Relaxed structures from a DFT study of the reaction Ga-O-H* + SiH3(NiPr2) → Ga-O-SiH3* + HNiPr2 (next cycle's ligand exchange; following O-H* + GaMe3 → O-GaMe2* + CH4 and then O-GaMe2* + H2O → O-GaMe(OH)* + CH4 and then O-GaMe(OH)* + H2O → O-Ga(OH)2* + CH4; the grafted Ga is bonded to one O and one OH of the surface) on α-cristobalite SiO2(101) with 4.9 single silanols per nm²

They can include metastable forms, forms that only their symmetry keeps from distorting, and reference structures, such as a clean host or a free molecule. Many lattices were held, and may come from another functional. Learned potentials proposed many of the starting structures, and made any amorphous part.

A slab (6 C, 1 Ga, 34 H, 1 N, 66 O and 33 Si atoms), relaxed in r2SCAN+rVV10 with the first 40 atoms held:
141
Lattice="12.8567 0 0 -2.0524 12.6918 0 0 0 27.5" pbc="T T F"
H 7.08 2.814 6
H 3.353 5.987 6
H -0.375 9.16 6
H 8.755 12.333 6
H 1.73 0.184 6.474
H 10.859 3.357 6.474
H 7.132 6.53 6.474
H 3.405 9.703 6.474
O 5.86 1.102 7.332
O 2.133 4.275 7.332
O 11.262 7.448 7.332
O 7.535 10.621 7.332
Si 6.589 2.542 7.355
Si 2.862 5.715 7.355
Si -0.866 8.888 7.355
Si 8.264 12.061 7.355
Si 2.254 0.294 7.843
O 9.266 0.518 7.774
Si 11.383 3.467 7.843
O 5.539 3.691 7.774
Si 7.656 6.64 7.843
O 1.812 6.864 7.774
Si 3.929 9.813 7.843
O 10.942 10.037 7.774
O 0 2.816 7.898
O 9.129 5.989 7.898
O 5.402 9.162 7.898
O 1.675 12.335 7.898
Si 5.232 0.017 8.345
O 2.383 1.84 8.29
Si 1.505 3.19 8.345
O 11.512 5.013 8.29
Si 10.634 6.363 8.345
O 7.785 8.186 8.29
Si 6.907 9.536 8.345
O 4.058 11.358 8.29
O 7.806 2.577 8.414
O 4.078 5.75 8.414
O 0.351 8.923 8.414
O 9.48 12.096 8.414
Si 1.651 8.064 8.848
Si 9.107 1.719 8.858
O 10.408 2.677 8.864
Si 5.376 4.891 8.852
O 6.68 5.847 8.865
O 2.954 9.019 8.867
Si 10.78 11.239 8.855
O -0.775 12.194 8.866
O 5.221 0.692 9.807
O 1.544 3.839 9.817
O 10.676 7.008 9.823
O 6.903 10.17 9.83
O 5.175 4.309 10.345
O 1.456 7.458 10.334
O 8.938 1.162 10.367
O 10.583 10.668 10.357
O 0.097 2.155 11.223
O 9.174 5.355 11.2
Si 9.979 6.759 11.247
O 1.755 11.712 11.231
Si 4.57 0.453 11.263
Si 0.871 3.579 11.251
O 5.446 8.567 11.313
Si 6.248 9.979 11.293
O 3.545 1.649 11.632
O -0.174 4.781 11.555
O 8.973 7.976 11.572
O 5.272 11.209 11.635
Si 9.398 1.387 11.907
Si 5.644 4.536 11.878
Si 1.928 7.697 11.862
Si 11.083 10.867 11.887
O 7.119 3.927 12.124
O 3.386 7.064 12.145
O -0.301 10.258 12.112
O 10.877 0.797 12.178
O 5.778 6.11 12.222
O 2.053 9.258 12.211
O 5.764 0.513 12.345
O 9.515 2.964 12.27
Si 8.658 4.325 12.349
O -1.681 12.429 12.285
Si 12.435 1.139 12.385
O 2.006 3.634 12.395
O 11.124 6.744 12.398
Si 4.928 7.473 12.393
O 7.446 9.971 12.387
Si 1.253 10.665 12.376
Si -0.392 5.891 12.706
Si 8.752 9.089 12.729
Si 3.325 2.767 12.795
O 4.601 3.773 12.847
O 0.855 6.921 12.816
O 10.042 10.064 12.848
Si 5.007 12.326 12.797
O 8.349 0.625 12.864
O -0.142 1.852 13.831
O 8.87 5.058 13.802
O 1.509 11.274 13.821
O 5.098 8.063 13.903
H 0.785 1.827 14.127
O -0.663 5.145 14.139
O 8.44 8.331 14.143
O 2.949 2.127 14.225
H -0.411 4.211 14.182
H 9.77 5.003 14.15
H 8.6 7.377 14.159
H 5.99 8.342 14.152
O 4.66 11.66 14.206
H 3.555 1.511 14.732
H 0.182 9.158 14.757
Ga 2.956 11.607 14.894
H 0.861 7.036 15.194
H 3.237 7.598 15.314
H 10.637 8.805 15.284
H 11.547 7.313 15.494
H -1.119 11.052 15.455
O 4.48 0.505 15.649
H 2.994 5.915 15.763
C -0.187 9.166 15.788
C 11.412 8.324 15.882
H 3.849 9.7 15.885
H 5.204 0.974 16.074
C 2.797 6.946 16.069
O 3.031 10.174 16.082
C 1.297 7.142 16.188
C -0.458 10.602 16.2
H 0.445 11.212 16.243
H 1.835 9.188 16.283
N 0.982 8.586 16.591
H 0.798 5.128 16.671
H 11.043 8.263 16.911
H 3.306 7.113 17.024
C 0.669 6.116 17.118
H -0.971 10.652 17.167
H -0.4 6.273 17.265
H 1.165 6.097 18.094
Si 0.957 8.903 18.381
H 1.136 10.347 18.586
H 2.091 8.151 18.945
H -0.324 8.431 18.942

A slab (6 C, 1 Ga, 34 H, 1 N, 66 O and 33 Si atoms), relaxed in r2SCAN+rVV10 with the first 40 atoms held:
141
Lattice="12.8567 0 0 -2.0524 12.6918 0 0 0 27.5" pbc="T T F"
H 7.08 2.814 6
H 3.353 5.987 6
H -0.375 9.16 6
H 8.755 12.333 6
H 1.73 0.184 6.474
H 10.859 3.357 6.474
H 7.132 6.53 6.474
H 3.405 9.703 6.474
O 5.86 1.102 7.332
O 2.133 4.275 7.332
O 11.262 7.448 7.332
O 7.535 10.621 7.332
Si 6.589 2.542 7.355
Si 2.862 5.715 7.355
Si -0.866 8.888 7.355
Si 8.264 12.061 7.355
Si 2.254 0.294 7.843
O 9.266 0.518 7.774
Si 11.383 3.467 7.843
O 5.539 3.691 7.774
Si 7.656 6.64 7.843
O 1.812 6.864 7.774
Si 3.929 9.813 7.843
O 10.942 10.037 7.774
O 0 2.816 7.898
O 9.129 5.989 7.898
O 5.402 9.162 7.898
O 1.675 12.335 7.898
Si 5.232 0.017 8.345
O 2.383 1.84 8.29
Si 1.505 3.19 8.345
O 11.512 5.013 8.29
Si 10.634 6.363 8.345
O 7.785 8.186 8.29
Si 6.907 9.536 8.345
O 4.058 11.358 8.29
O 7.806 2.577 8.414
O 4.078 5.75 8.414
O 0.351 8.923 8.414
O 9.48 12.096 8.414
Si 1.65 8.064 8.846
Si 9.107 1.72 8.859
O 10.408 2.677 8.864
Si 5.376 4.891 8.854
O 6.68 5.847 8.865
O 2.954 9.018 8.867
Si 10.782 11.239 8.854
O -0.775 12.196 8.865
O 5.219 0.682 9.812
O 1.543 3.844 9.813
O 10.672 7.002 9.826
O 6.91 10.148 9.842
O 1.435 7.456 10.326
O 8.939 1.163 10.368
O 5.175 4.322 10.353
O 10.599 10.669 10.356
O 0.094 2.155 11.211
Si 0.863 3.582 11.242
O 9.155 5.353 11.198
Si 9.969 6.752 11.248
Si 4.574 0.447 11.272
O 5.424 8.561 11.328
Si 6.252 9.958 11.304
O 1.759 11.706 11.258
O -0.188 4.777 11.544
O 3.551 1.646 11.637
O 8.971 7.976 11.575
O 5.29 11.202 11.639
Si 9.401 1.39 11.908
Si 5.635 4.544 11.891
Si 1.906 7.682 11.854
Si 11.091 10.877 11.887
O 7.108 3.93 12.138
O 3.36 7.029 12.114
O -0.299 10.264 12.142
O 10.88 0.802 12.179
O 2.05 9.24 12.212
O 9.508 2.966 12.271
O 5.761 6.115 12.256
O -1.672 12.44 12.282
O 5.772 0.502 12.351
Si 12.439 1.146 12.381
O 2 3.637 12.384
Si 8.648 4.327 12.354
O 11.104 6.724 12.408
Si 4.887 7.467 12.399
O 7.428 9.92 12.424
Si 1.262 10.651 12.398
Si -0.407 5.877 12.706
Si 8.771 9.078 12.747
Si 3.315 2.77 12.792
O 0.829 6.918 12.805
O 10.033 10.089 12.838
Si 5.02 12.32 12.797
O 8.356 0.624 12.867
O 4.591 3.773 12.853
O -0.137 1.866 13.824
O 8.861 5.06 13.805
O 1.541 11.238 13.85
O 4.988 8.069 13.913
H 0.792 1.848 14.117
H 9.767 5.03 14.142
O -0.663 5.113 14.131
H 5.805 8.53 14.136
O 2.925 2.131 14.218
H -0.407 4.178 14.162
H 8.568 7.358 14.153
O 8.57 8.325 14.178
O 4.679 11.649 14.208
H 3.547 1.532 14.729
H 0.435 8.839 14.907
Ga 2.98 11.652 14.9
H -1.334 10.49 15.008
H 2.655 7.748 15.116
H 1.313 6.587 15.186
H 10.891 8.165 15.275
O 4.505 0.567 15.616
C 2.158 6.998 15.736
H -0.83 6.923 15.793
H 0.069 11.163 15.83
H 2.872 6.186 15.898
C -0.092 8.98 15.856
C -0.688 10.38 15.881
H 5.233 1.052 16.014
C -1.18 7.933 15.999
H 3.813 9.762 16.003
O 3.055 10.322 16.209
H 1.812 9.524 16.547
H -1.32 10.529 16.764
N 1.001 8.887 16.921
H 11.219 7.96 16.994
C 1.743 7.558 17.082
H 0.142 6.116 17.424
H 2.647 7.863 17.623
C 1.007 6.535 17.935
H 1.695 5.714 18.149
H 0.662 11.115 18.36
Si 0.61 9.654 18.521
H 0.681 6.942 18.897
H -0.716 9.201 18.985
H 1.668 9.188 19.438

A slab (6 C, 1 Ga, 34 H, 1 N, 66 O and 33 Si atoms), relaxed in r2SCAN+rVV10 with the first 40 atoms held:
141
Lattice="12.8567 0 0 -2.0524 12.6918 0 0 0 27.5" pbc="T T F"
H 7.08 2.814 6
H 3.353 5.987 6
H -0.375 9.16 6
H 8.755 12.333 6
H 1.73 0.184 6.474
H 10.859 3.357 6.474
H 7.132 6.53 6.474
H 3.405 9.703 6.474
O 5.86 1.102 7.332
O 2.133 4.275 7.332
O 11.262 7.448 7.332
O 7.535 10.621 7.332
Si 6.589 2.542 7.355
Si 2.862 5.715 7.355
Si -0.866 8.888 7.355
Si 8.264 12.061 7.355
Si 2.254 0.294 7.843
O 9.266 0.518 7.774
Si 11.383 3.467 7.843
O 5.539 3.691 7.774
Si 7.656 6.64 7.843
O 1.812 6.864 7.774
Si 3.929 9.813 7.843
O 10.942 10.037 7.774
O 0 2.816 7.898
O 9.129 5.989 7.898
O 5.402 9.162 7.898
O 1.675 12.335 7.898
Si 5.232 0.017 8.345
O 2.383 1.84 8.29
Si 1.505 3.19 8.345
O 11.512 5.013 8.29
Si 10.634 6.363 8.345
O 7.785 8.186 8.29
Si 6.907 9.536 8.345
O 4.058 11.358 8.29
O 7.806 2.577 8.414
O 4.078 5.75 8.414
O 0.351 8.923 8.414
O 9.48 12.096 8.414
Si 1.649 8.065 8.847
Si 9.106 1.719 8.858
O 10.408 2.676 8.864
Si 5.376 4.892 8.855
O 6.681 5.847 8.866
O 2.956 9.015 8.867
Si 10.78 11.24 8.851
O -0.775 12.194 8.866
O 5.23 0.701 9.802
O 1.557 3.825 9.825
O 10.676 6.998 9.827
O 6.922 10.137 9.846
O 1.432 7.462 10.331
O 10.568 10.671 10.347
O 8.93 1.162 10.366
O 5.173 4.333 10.358
O 0.096 2.137 11.212
O 9.181 5.328 11.198
O 1.781 11.671 11.167
Si 4.581 0.418 11.252
Si 0.886 3.551 11.259
Si 9.983 6.734 11.252
O 5.448 8.535 11.332
Si 6.269 9.939 11.308
O 3.545 1.597 11.646
O -0.153 4.756 11.568
O 8.977 7.946 11.59
O 5.3 11.178 11.633
Si 9.395 1.37 11.907
Si 5.636 4.53 11.897
Si 1.907 7.686 11.858
Si 11.087 10.864 11.87
O 7.116 3.927 12.128
O 3.362 7.029 12.11
O -0.296 10.246 12.055
O 10.875 0.776 12.157
O 2.055 9.242 12.224
O 5.775 0.474 12.333
O 9.508 2.943 12.286
O 5.749 6.095 12.3
Si 1.252 10.656 12.332
O -1.67 12.423 12.28
Si 12.432 1.123 12.374
O 2.011 3.574 12.417
Si 8.658 4.31 12.353
O 11.125 6.705 12.406
Si 4.887 7.458 12.403
O 7.44 9.895 12.434
Si -0.386 5.864 12.716
Si 3.338 2.713 12.809
O 4.603 3.733 12.849
O 0.846 6.91 12.819
Si 8.787 9.057 12.757
O 10.048 10.068 12.83
Si 5.018 12.294 12.792
O 8.354 0.601 12.865
O 1.499 11.335 13.746
O -0.167 1.844 13.821
O 8.867 5.048 13.804
O 4.964 8.089 13.915
H 9.769 5.001 14.149
H 5.791 8.53 14.148
H 0.745 1.782 14.151
H -0.413 4.175 14.178
O -0.641 5.117 14.151
H 8.594 7.341 14.162
O 8.6 8.307 14.192
O 4.668 11.615 14.192
O 2.995 2.077 14.251
H 3.571 1.431 14.734
H -1.237 9.209 14.746
Ga 2.953 11.487 14.853
H 2.935 6.992 15.099
H 0.437 7.585 15.109
H 3.68 9.32 15.235
H 0.206 10.103 15.206
H 1.54 5.907 15.277
C -0.549 9.404 15.573
O 3.048 9.85 15.747
O 4.493 0.302 15.761
C 2.418 6.31 15.78
H 3.093 5.475 15.981
H 11.024 7.084 16.024
C 0.052 8.078 16.002
H 5.236 0.739 16.186
H 1.971 8.943 16.324
H -1.129 9.88 16.366
C -0.968 7.185 16.683
H -0.59 6.181 16.882
N 1.289 8.28 16.878
C 2.089 6.994 17.098
H 3.973 8.043 17.338
H 11.531 7.629 17.619
H 1.452 6.342 17.705
C 3.362 7.312 17.872
H 3.94 6.393 17.984
H -0.19 10.02 18.298
Si 0.979 9.143 18.453
H 2.182 9.928 18.772
H 3.168 7.693 18.879
H 0.723 8.103 19.473

A slab (6 C, 1 Ga, 34 H, 1 N, 66 O and 33 Si atoms), relaxed in r2SCAN+rVV10 with the first 40 atoms held:
141
Lattice="12.8567 0 0 -2.0524 12.6918 0 0 0 27.5" pbc="T T F"
H 7.08 2.814 6
H 3.353 5.987 6
H -0.375 9.16 6
H 8.755 12.333 6
H 1.73 0.184 6.474
H 10.859 3.357 6.474
H 7.132 6.53 6.474
H 3.405 9.703 6.474
O 5.86 1.102 7.332
O 2.133 4.275 7.332
O 11.262 7.448 7.332
O 7.535 10.621 7.332
Si 6.589 2.542 7.355
Si 2.862 5.715 7.355
Si -0.866 8.888 7.355
Si 8.264 12.061 7.355
Si 2.254 0.294 7.843
O 9.266 0.518 7.774
Si 11.383 3.467 7.843
O 5.539 3.691 7.774
Si 7.656 6.64 7.843
O 1.812 6.864 7.774
Si 3.929 9.813 7.843
O 10.942 10.037 7.774
O 0 2.816 7.898
O 9.129 5.989 7.898
O 5.402 9.162 7.898
O 1.675 12.335 7.898
Si 5.232 0.017 8.345
O 2.383 1.84 8.29
Si 1.505 3.19 8.345
O 11.512 5.013 8.29
Si 10.634 6.363 8.345
O 7.785 8.186 8.29
Si 6.907 9.536 8.345
O 4.058 11.358 8.29
O 7.806 2.577 8.414
O 4.078 5.75 8.414
O 0.351 8.923 8.414
O 9.48 12.096 8.414
Si 9.111 1.721 8.85
Si 1.645 8.065 8.846
Si 10.774 11.238 8.842
O 10.409 2.68 8.864
Si 5.378 4.892 8.858
O 6.681 5.848 8.866
O 2.955 9.013 8.871
O -0.773 12.186 8.87
O 5.278 0.653 9.831
O 1.561 3.827 9.826
O 10.682 7.007 9.823
O 6.907 10.137 9.85
O 8.971 1.131 10.347
O 1.391 7.477 10.329
O 10.504 10.654 10.321
O 5.193 4.331 10.364
O 0.208 2.065 11.212
O 9.28 5.297 11.224
O 1.907 11.567 11.196
Si 4.675 0.327 11.293
Si 0.948 3.504 11.276
Si 10.055 6.715 11.275
Si 6.351 9.866 11.343
O 5.577 8.445 11.367
O 3.618 1.479 11.701
O -0.113 4.661 11.659
O 9.029 7.896 11.66
Si 1.961 7.611 11.832
O -0.25 10.12 11.792
Si -1.714 10.792 11.795
O 5.334 11.049 11.771
Si 9.503 1.345 11.863
Si 5.712 4.475 11.895
O 3.434 6.967 11.905
O 10.971 0.714 12.103
O 7.2 3.869 12.056
O 9.618 2.909 12.243
O -1.56 12.337 12.24
Si 12.531 1.035 12.35
Si 8.735 4.257 12.347
O 2.1 9.156 12.296
Si 1.244 10.538 12.264
O 5.853 0.355 12.402
O 2.113 3.516 12.395
O 5.799 6.02 12.368
O 11.238 6.709 12.381
Si 4.92 7.376 12.4
O 7.573 9.905 12.404
O 8.457 0.592 12.827
Si 3.421 2.649 12.81
O 4.713 3.624 12.841
Si -0.32 5.826 12.762
O 0.969 6.801 12.829
Si 8.884 9.047 12.791
O 10.184 10.012 12.841
Si 5.157 12.265 12.828
O 1.198 11.239 13.693
O -0.077 1.699 13.823
O 8.873 4.928 13.824
O 4.941 7.952 13.914
H 0.853 1.716 14.105
H 9.774 5.038 14.158
O -0.661 5.161 14.213
H 4.256 8.574 14.211
O 3.056 2.045 14.268
H -0.349 4.258 14.346
O 8.784 8.408 14.28
H 8.205 7.646 14.388
O 5.031 11.768 14.365
H -1.008 8.561 14.49
H 4.535 10.952 14.574
H 3.664 1.422 14.731
H 0.704 8.755 14.862
H -0.675 10.867 14.916
C -0.303 8.813 15.286
O 3.282 9.886 15.295
Ga 1.993 11.217 15.293
H 5.523 0.297 15.404
O 4.602 0.216 15.695
H 10.125 9.788 15.717
C -0.652 10.205 15.786
H -0.397 8.046 16.059
H 1.449 0.435 16.189
H 3.685 9.728 16.155
C 10.819 10.258 16.418
N 0.49 10.804 16.649
H 10.472 11.283 16.57
H 1.522 9.03 17.047
Si -0.037 12.398 17.339
H 10.747 9.723 17.364
C 1.103 9.84 17.652
H 2.889 11.13 17.781
H 3.171 0.398 17.923
H -0.603 8.574 18.169
C 2.242 10.515 18.414
H -1.056 12.178 18.388
C 0.12 9.232 18.644
H 2.855 9.745 18.888
H -0.419 10.002 19.203
H 1.862 11.165 19.207
H 0.687 8.636 19.364

A slab (1 Ga, 17 H, 66 O and 32 Si atoms), relaxed in r2SCAN+rVV10 with the first 40 atoms held:
116
Lattice="12.8567 0 0 -2.0524 12.6918 0 0 0 27.5" pbc="T T F"
H 7.08 2.814 6
H 3.353 5.987 6
H -0.375 9.16 6
H 8.755 12.333 6
H 1.73 0.184 6.474
H 10.859 3.357 6.474
H 7.132 6.53 6.474
H 3.405 9.703 6.474
O 5.86 1.102 7.332
O 2.133 4.275 7.332
O 11.262 7.448 7.332
O 7.535 10.621 7.332
Si 6.589 2.542 7.355
Si 2.862 5.715 7.355
Si -0.866 8.888 7.355
Si 8.264 12.061 7.355
Si 2.254 0.294 7.843
O 9.266 0.518 7.774
Si 11.383 3.467 7.843
O 5.539 3.691 7.774
Si 7.656 6.64 7.843
O 1.812 6.864 7.774
Si 3.929 9.813 7.843
O 10.942 10.037 7.774
O 0 2.816 7.898
O 9.129 5.989 7.898
O 5.402 9.162 7.898
O 1.675 12.335 7.898
Si 5.232 0.017 8.345
O 2.383 1.84 8.29
Si 1.505 3.19 8.345
O 11.512 5.013 8.29
Si 10.634 6.363 8.345
O 7.785 8.186 8.29
Si 6.907 9.536 8.345
O 4.058 11.358 8.29
O 7.806 2.577 8.414
O 4.078 5.75 8.414
O 0.351 8.923 8.414
O 9.48 12.096 8.414
Si 1.649 8.065 8.844
Si 10.78 11.239 8.849
Si 9.106 1.72 8.857
O 10.408 2.676 8.866
Si 5.375 4.893 8.853
O 6.681 5.846 8.868
O 2.955 9.017 8.869
O -0.774 12.193 8.867
O 5.253 0.681 9.814
O 1.528 3.828 9.829
O 10.676 6.99 9.831
O 6.944 10.138 9.843
O 1.437 7.46 10.325
O 10.582 10.649 10.341
O 8.925 1.156 10.361
O 5.145 4.349 10.357
O 1.79 11.671 11.203
Si 4.607 0.407 11.264
O 0.115 2.158 11.266
Si 0.9 3.575 11.293
O 9.221 5.329 11.261
Si 10.033 6.728 11.282
O 5.504 8.485 11.307
Si 6.298 9.902 11.299
O 9.01 7.938 11.618
O 5.307 11.125 11.627
O 3.589 1.59 11.661
O -0.117 4.782 11.652
Si 1.947 7.677 11.839
Si 9.428 1.347 11.892
Si 5.672 4.499 11.88
Si -1.732 10.857 11.853
O 7.147 3.866 12.007
O -0.268 10.21 12.039
O 10.902 0.726 12.1
O 3.405 7.01 12.055
O 2.13 9.24 12.193
O -1.617 12.417 12.233
O 9.528 2.907 12.307
O 5.801 6.06 12.328
Si 1.273 10.615 12.328
O 5.792 0.414 12.365
Si 12.447 1.097 12.38
O 2.071 3.582 12.404
Si 8.67 4.27 12.364
O 11.183 6.731 12.415
Si 4.925 7.415 12.373
O 7.46 9.869 12.43
O 8.395 0.554 12.849
Si 3.376 2.718 12.815
Si -0.324 5.912 12.799
O 0.909 6.961 12.844
Si 8.83 9.073 12.753
O 10.088 10.081 12.835
Si 5.069 12.254 12.774
O 4.665 3.704 12.858
O 1.501 11.221 13.79
O -0.241 1.725 13.866
O 8.85 4.879 13.859
O 4.973 8.093 13.882
H 8.649 5.81 14.008
H 0.662 1.817 14.203
H 5.856 8.331 14.195
O 8.616 8.318 14.191
O 4.736 11.566 14.185
O 3.024 2.077 14.253
O -0.428 5.282 14.282
H 11.861 4.514 14.403
Ga 3.005 11.543 14.737
H 3.603 1.464 14.75
H 9.236 8.531 14.893
H 3.858 9.157 14.856
H 2.387 9.168 15.388
O 3.221 9.656 15.43
O 4.576 0.213 15.816
H 5.327 0.617 16.262

A slab (1 Ga, 19 H, 66 O and 33 Si atoms), relaxed in r2SCAN+rVV10 with the first 40 atoms held:
119
Lattice="12.8567 0 0 -2.0524 12.6918 0 0 0 27.5" pbc="T T F"
H 7.08 2.814 6
H 3.353 5.987 6
H -0.375 9.16 6
H 8.755 12.333 6
H 1.73 0.184 6.474
H 10.859 3.357 6.474
H 7.132 6.53 6.474
H 3.405 9.703 6.474
O 5.86 1.102 7.332
O 2.133 4.275 7.332
O 11.262 7.448 7.332
O 7.535 10.621 7.332
Si 6.589 2.542 7.355
Si 2.862 5.715 7.355
Si -0.866 8.888 7.355
Si 8.264 12.061 7.355
Si 2.254 0.294 7.843
O 9.266 0.518 7.774
Si 11.383 3.467 7.843
O 5.539 3.691 7.774
Si 7.656 6.64 7.843
O 1.812 6.864 7.774
Si 3.929 9.813 7.843
O 10.942 10.037 7.774
O 0 2.816 7.898
O 9.129 5.989 7.898
O 5.402 9.162 7.898
O 1.675 12.335 7.898
Si 5.232 0.017 8.345
O 2.383 1.84 8.29
Si 1.505 3.19 8.345
O 11.512 5.013 8.29
Si 10.634 6.363 8.345
O 7.785 8.186 8.29
Si 6.907 9.536 8.345
O 4.058 11.358 8.29
O 7.806 2.577 8.414
O 4.078 5.75 8.414
O 0.351 8.923 8.414
O 9.48 12.096 8.414
Si 9.108 1.72 8.854
O 10.408 2.676 8.867
Si 5.378 4.894 8.856
O 6.681 5.849 8.864
Si 1.65 8.064 8.852
O 2.953 9.021 8.865
Si 10.78 11.236 8.854
O -0.775 12.194 8.866
O 5.223 0.662 9.828
O 1.521 3.834 9.821
O 10.652 7.008 9.823
O 6.943 10.182 9.821
O 1.458 7.464 10.338
O 10.578 10.651 10.346
O 8.929 1.146 10.361
O 5.194 4.344 10.365
O 0.068 2.176 11.248
O 9.19 5.347 11.235
O 5.455 8.52 11.212
Si 6.26 9.922 11.25
Si 4.53 0.443 11.269
Si 0.847 3.599 11.264
Si 9.974 6.766 11.261
O 1.693 11.724 11.261
O 3.562 1.674 11.636
O -0.181 4.807 11.582
O 8.95 7.973 11.591
O 5.236 11.138 11.568
Si 9.407 1.368 11.895
Si 5.655 4.561 11.906
Si 1.923 7.705 11.872
Si 11.063 10.859 11.881
O 3.397 7.095 12.132
O -0.332 10.229 12.118
O 10.872 0.767 12.177
O 7.125 3.947 12.162
O 2.056 9.277 12.195
O -1.672 12.428 12.238
O 9.49 2.93 12.278
O 5.782 6.129 12.291
O 5.731 0.443 12.374
Si 12.434 1.126 12.392
O 1.999 3.643 12.393
Si 8.674 4.32 12.387
O 11.127 6.789 12.394
Si 4.934 7.499 12.369
O 7.398 9.953 12.398
Si 1.21 10.645 12.392
Si -0.401 5.927 12.735
Si 8.729 9.09 12.746
Si 5.01 12.294 12.66
O 8.341 0.559 12.83
Si 3.321 2.795 12.799
O 0.867 6.926 12.819
O 9.994 10.091 12.83
O 4.601 3.791 12.853
O 8.922 5.011 13.843
O 5.153 8.251 13.808
O 1.468 11.259 13.841
O -0.159 1.787 13.854
O 4.63 11.513 14.098
H 0.758 1.754 14.174
O 2.957 2.14 14.222
H 9.834 4.971 14.169
O -0.752 5.207 14.154
H 6.034 8.147 14.197
O 8.376 8.367 14.162
H 5.001 10.625 14.244
H 8.753 7.494 14.323
H -0.312 4.373 14.355
H 3.616 1.6 14.729
Ga 2.79 11.563 15.017
H 2.21 8.152 15.093
O 4.71 0.603 15.499
O 3.231 10.271 16.16
H 5.166 0.85 16.308
Si 2.712 8.735 16.364
H 3.842 7.913 16.86
H 1.612 8.683 17.361

A slab (1 Ga, 19 H, 66 O and 33 Si atoms), relaxed in r2SCAN+rVV10 with the first 40 atoms held:
119
Lattice="12.8567 0 0 -2.0524 12.6918 0 0 0 27.5" pbc="T T F"
H 7.08 2.814 6
H 3.353 5.987 6
H -0.375 9.16 6
H 8.755 12.333 6
H 1.73 0.184 6.474
H 10.859 3.357 6.474
H 7.132 6.53 6.474
H 3.405 9.703 6.474
O 5.86 1.102 7.332
O 2.133 4.275 7.332
O 11.262 7.448 7.332
O 7.535 10.621 7.332
Si 6.589 2.542 7.355
Si 2.862 5.715 7.355
Si -0.866 8.888 7.355
Si 8.264 12.061 7.355
Si 2.254 0.294 7.843
O 9.266 0.518 7.774
Si 11.383 3.467 7.843
O 5.539 3.691 7.774
Si 7.656 6.64 7.843
O 1.812 6.864 7.774
Si 3.929 9.813 7.843
O 10.942 10.037 7.774
O 0 2.816 7.898
O 9.129 5.989 7.898
O 5.402 9.162 7.898
O 1.675 12.335 7.898
Si 5.232 0.017 8.345
O 2.383 1.84 8.29
Si 1.505 3.19 8.345
O 11.512 5.013 8.29
Si 10.634 6.363 8.345
O 7.785 8.186 8.29
Si 6.907 9.536 8.345
O 4.058 11.358 8.29
O 7.806 2.577 8.414
O 4.078 5.75 8.414
O 0.351 8.923 8.414
O 9.48 12.096 8.414
Si 1.645 8.064 8.848
Si 9.107 1.719 8.856
O 10.409 2.675 8.867
Si 5.377 4.895 8.859
O 6.682 5.848 8.866
O 2.955 9.014 8.868
Si 10.781 11.238 8.852
O -0.774 12.195 8.865
O 5.235 0.661 9.828
O 1.536 3.832 9.821
O 10.654 7.004 9.824
O 6.962 10.153 9.834
O 1.398 7.469 10.326
O 10.584 10.654 10.342
O 8.928 1.15 10.365
O 5.183 4.363 10.374
O 0.089 2.146 11.221
O 9.227 5.316 11.239
O 5.507 8.475 11.246
O 1.763 11.652 11.225
Si 4.561 0.393 11.27
Si 0.868 3.567 11.261
Si 9.998 6.744 11.271
Si 6.319 9.874 11.28
O -0.165 4.762 11.595
O 8.971 7.938 11.623
O 5.284 11.084 11.594
O 3.568 1.594 11.668
Si 1.912 7.656 11.847
Si 9.419 1.353 11.899
Si 5.65 4.542 11.918
Si 11.092 10.854 11.869
O 3.384 7.005 11.995
O 7.131 3.94 12.131
O -0.3 10.214 12.074
O 10.89 0.753 12.156
O 2.073 9.213 12.232
O -1.637 12.421 12.24
O 9.489 2.909 12.309
O 5.764 0.392 12.373
Si 12.452 1.109 12.374
O 2.021 3.589 12.389
Si 8.677 4.305 12.387
O 5.745 6.095 12.379
O 11.164 6.758 12.39
Si 4.888 7.464 12.351
O 7.448 9.894 12.431
Si 1.242 10.602 12.367
Si -0.384 5.881 12.748
Si 5.046 12.25 12.669
O 8.368 0.526 12.838
Si 3.335 2.737 12.808
O 0.896 6.87 12.831
Si 8.801 9.058 12.792
O 10.035 10.099 12.825
O 4.62 3.724 12.852
O 4.983 8.311 13.747
O -0.154 1.794 13.831
O 8.872 5.011 13.843
O 1.487 11.257 13.801
O 4.663 11.465 14.11
H 0.756 1.744 14.168
O 2.968 2.109 14.244
H 9.78 5.04 14.18
O -0.728 5.159 14.166
O 8.672 8.367 14.245
H 5.02 10.562 14.213
H -0.37 4.274 14.31
H 8.49 7.421 14.275
H 4.595 7.931 14.548
H 3.626 1.568 14.747
Ga 2.813 11.527 14.977
O 4.737 0.549 15.513
H 1.314 8.478 15.465
H 3.515 7.656 15.951
O 3.164 10.176 16.098
H 5.249 0.793 16.288
Si 2.508 8.706 16.315
H 2.168 8.487 17.739
